Simulation summary

Be1 Cu1 (Pm-3m), (110)[001] shear loading, all other σ_ij = 0 by r2SCAN (remark: not checked against measurements; approximate; only a few wavevectors were tested) => true stress at the first instability (by a soft phonon) 14.8 GPa, engineering shear strain at the first instability 13.1 %
Al3Sc (Pm-3m), L12 structure, in biaxial tension in (110), equal strains in the plane, free along its normal by r2SCAN (remark: not checked against measurements; approximate; only a few wavevectors were tested) => true stress at the first instability (by a soft phonon) 14.6 GPa, engineering biaxial strain at the first instability 12.4 %
Ni (Fm-3m), [111] tensile deformation with full transverse and shear relaxation by PBEsol (remark: not checked against measurements; approximate; only a few wavevectors were tested) => true stress at the first instability (by a soft phonon) 32.8 GPa, engineering tensile strain at the first instability 13.7 %
Ge1 Te1 (R3m), polar rhombohedral structure, in biaxial tension in (11-20), equal strains in the plane, free along its normal by r2SCAN (remark: not checked against measurements; approximate; only a few wavevectors were tested) => true stress at the first instability (an elastic one) 2.91 GPa, engineering biaxial strain at the first instability 6.5 %